Simulation summary

r2SCAN gives Bi$_{2}$Al$_{5}$As$_{2}$Sb (R3m, no. 160) a harmonic average of the effective mass of holes over crystal directions of 0.134 m0.
mTASK predicts that MgZnCd2Te4 (Cm) has a harmonic average of the effective mass of holes over crystal directions of 0.331 m0.
r2SCAN gives AcKPH (P4/nmm, no. 129) a harmonic average of the effective mass of holes over crystal directions of 0.792 m0.
MS1 gives Al$_{4}$PAs$_{2}$Sb (P$\bar{4}$m2, no. 115) (remark: doubtful) a harmonic average of the effective mass of holes over crystal directions of 0.301 m0.
r2SCAN predicts that Sn$_{2}$Pb$_{3}$SeTe$_{4}$ (I4mm, no. 107) has a harmonic average of the effective mass of holes over crystal directions of 0.160 m0.
LDA gives FrKI$_{2}$ (francium potassium iodide) (R$\bar{3}$m, no. 166) a harmonic average of the effective mass of holes over crystal directions of 1.125 m0.
r2SCAN+D3(BJ) gives Ba$_{3}$GeS$_{5}$ (P$\bar{4}$3m, no. 215) a harmonic average of the effective mass of holes over crystal directions of 1.014 m0.
r2SCAN gives Sr2SnF8 (C2/m) (remark: doubtful) a harmonic average of the effective mass of holes over crystal directions of 2.613 m0.
PBEsol+U predicts that Cs2MoOBr5 (I4mm) (remark: doubtful) has a harmonic average of the effective mass of holes over crystal directions of 1.302 m0.
r2SCAN gives ZnLa2SiO6 (R-3) (remark: doubtful) a harmonic average of the effective mass of holes over crystal directions of 1.358 m0.
MVS gives BaMg2Bi2 (I4/mmm) a harmonic average of the effective mass of holes over crystal directions of 0.349 m0.
r2SCAN predicts that ScGa$_{2}$AlN$_{4}$ (scandium gallium aluminum nitride) (P$\bar{4}$2m, no. 111) has a harmonic average of the effective mass of holes over crystal directions of 1.598 m0.
r2SCAN+D3(BJ) gives Sr$_{4}$OSe$_{3}$ (R$\bar{3}$m, no. 166) a harmonic average of the effective mass of holes over crystal directions of 0.520 m0.
TASK predicts that GaB$_{2}$As$_{2}$Sb (P3m1, no. 156) has a harmonic average of the effective mass of holes over crystal directions of 0.166 m0.
r2SCAN predicts that KAuS$_{2}$ (potassium gold sulfide) (P4/mbm, no. 127) has a harmonic average of the effective mass of holes over crystal directions of 2.184 m0 and a highest Γ-point phonon frequency of the simulation cell of 330.6 cm^-1.
LDA gives barium yttrium oxide (Fd$\bar{3}$m, no. 227) a harmonic average of the effective mass of holes over crystal directions of 1.364 m0.
r2SCAN+rVV10 gives SnZn$_{4}$GeO$_{8}$ (F$\bar{4}$3m, no. 216) (remark: doubtful) a harmonic average of the effective mass of holes over crystal directions of 2.326 m0.
PBEsol predicts that Na$_{2}$InGaSe$_{4}$ (sodium indium gallium selenide) (I$\bar{4}$, no. 82) has a harmonic average of the effective mass of holes over crystal directions of 0.468 m0, a Hill shear modulus of 7.78 GPa, a polycrystalline Young's modulus (Hill) of 21.24 GPa, a stiffness matrix element C11 of 54.97 GPa and a stiffness matrix element C12 of 24.49 GPa.
PBEsol predicts that Ba$_{3}$GeO$_{5}$ (P$\bar{4}$3m, no. 215) (remark: doubtful) has a harmonic average of the effective mass of holes over crystal directions of 0.999 m0.
vdW-DF-cx gives PtSnHfSeS$_{5}$ (P1, no. 1) (remark: doubtful) a harmonic average of the effective mass of holes over crystal directions of 1.195 m0.
r2SCAN+D3(BJ) predicts that Ga$_{2}$MgSe$_{2}$Te$_{2}$ (C2, no. 5) has a harmonic average of the effective mass of holes over crystal directions of 0.344 m0.
GLLB-SC predicts that PbCdSSe (P$\bar{6}$m2, no. 187) has a harmonic average of the effective mass of holes over crystal directions of 0.418 m0.
r2SCAN gives HfSn3S6Se2 (C2/m) (remark: doubtful) a harmonic average of the effective mass of holes over crystal directions of 0.790 m0.
r2SCAN+D3(BJ)-ATM gives InCd$_{2}$KTe$_{2}$Se$_{2}$ (Fmm2, no. 42) a harmonic average of the effective mass of holes over crystal directions of 0.422 m0.